one S atom on free-standing monolayer h-BN with a single B vacancy whose 3 rim atoms are replaced by O (where it lands) was studied in r2SCAN+rVV10, where its distance d from the membrane midplane equals 1.95 Å, its Bader net charge Q_S equals -0.24 e, its on-site magnetic moment of S within the PAW radius equals 0.00 μB, its minimum guest-to-sheet sulfur–nitrogen distance r_min equals 1.88 Å, its maximum atomic displacement Δr_max within the membrane equals 0.24 Å and its total m_spin equals 0.00 μB. Within r2SCAN+rVV10, single V atom on freestanding monolayer 1H-WSe₂ with one W and its six coordinating Se atoms removed (as adsorbed) (remark: this method missed its lab check) is found to have a vertical distance from the sheet midplane of 0.03 Å. one N atom on free-standing monolayer h-BN with a divacancy (where it lands) was studied in r2SCAN+rVV10 (remark: bonds of the sheet break open), where its distance d from the membrane midplane equals 0.25 Å, its Bader net charge Q_N equals -1.59 e, its on-site magnetic moment of N within the PAW radius equals 0.61 μB, its minimum guest-to-sheet nitrogen–boron distance r_min equals 1.40 Å, its maximum atomic displacement Δr_max within the membrane equals 0.49 Å and its total m_spin equals 1 μB. Within r2SCAN+rVV10, one C atom on free-standing graphene with a Stone-Wales defect (at its deepest site) (remark: bonds of the sheet break open; new bonds form within the sheet) is found to have a distance d from the membrane midplane of 0.09 Å, a Bader net charge Q_C of -0.02 e, an on-site magnetic moment of C within the PAW radius of 0.01 μB, a shortest distance from the guest C to the sheet's C of 1.40 Å, a maximum atomic displacement Δr_max within the membrane of 1.87 Å and a total m_spin of 0.00 μB. single S atom on free-standing graphene, V6 pore, 6 rim C–H terminations (one H per rim atom) (where the atom lands) was studied in r2SCAN+rVV10, where its distance d from the membrane midplane equals 1.91 Å, its Bader net charge Q_S equals -0.08 e, its on-site magnetic moment of S within the PAW radius equals 0.00 μB, its minimum guest-to-sheet sulfur–carbon distance r_min equals 1.83 Å, its maximum atomic displacement Δr_max within the membrane equals 0.58 Å and its total m_spin equals 0.00 μB. one Pb atom on unsupported monolayer 1H-MoS₂ with a 21.8° tilt boundary of pentagon-heptagon pairs, Mo-Mo bonded (transition-state structure for through-plane migration across the sheet) was studied in r2SCAN+rVV10, where its vertical distance from the sheet midplane equals 0.00 Å, its Bader effective charge of Pb, positive for electron loss equals 0.49 e, its d_min(Pb–Mo) equals 2.53 Å, its d_min(Pb–S) equals 2.60 Å and its deformation energy, E_def, of the 2D sheet equals 3.19 eV.